Calculated properties

Calculations on the NaHFCl(11-20) surface in R3m (film 6.1 angstroms in thickness) with PBE yield a γ_surf of 0.13 J m⁻². Calculations on the (110) surface of TiVGe2Si2 in F222 (6.2 Å film) with r2SCAN yield a γ_surf of 1.62 J m⁻². With PET-OMAD-S (machine-learned potential), we obtain for the C40 TaGe2(0001) surface (film 9.0 angstroms in thickness) (remark: doubtful) a γ_surf of 1.73 J m⁻². With rSCAN, we obtain for the Ba3In2O6(101) surface in I4/mmm (film 12.3 angstroms in thickness) (remark: doubtful: it includes the strain energy of another functional's geometry) a γ_surf of 0.75 J m⁻². With PBE, we obtain for the hexagonal MoP(11-20) surface (film 14.6 angstroms in thickness) a γ_surf of 2.40 J m⁻². With PBEsol, we obtain for the ZnSiN2(11-20) surface in R-3m (film 5.6 angstroms in thickness) a γ_surf of 1.69 J m⁻². With r2SCAN, we obtain for the TiVO4(010) surface in Pmn21 (film 7.4 angstroms in thickness) (remark: doubtful: it includes the strain energy of another functional's geometry) a γ_surf of 0.71 J m⁻². With PET-OMat-S+D3(BJ) (machine-learned potential), we obtain for the rock salt RbCl(001) surface in Fm-3m (film 6.5 angstroms in thickness) a γ_surf of 0.19 J m⁻². Calculations on the In2AlN3(010) surface in Imm2 (film 15.2 angstroms in thickness) with revTPSS (remark: doubtful: it includes the strain energy of another functional's geometry) yield a γ_surf of 1.61 J m⁻². With rigid-ion Morse (force field), we obtain for the MgZnO2(010) surface in Cm (film 6.6 angstroms in thickness) a γ_surf of 1.27 J m⁻². With PBE, we obtain for the (010) surface of marcasite FeTe2 in Pnnm (12.3 Å film) (remark: doubtful: it includes the strain energy of another functional's geometry) a γ_surf of 0.88 J m⁻². With PBE, we obtain for the rock salt YbS(001) surface (film 14.1 angstroms in thickness) a γ_surf of 0.54 J m⁻².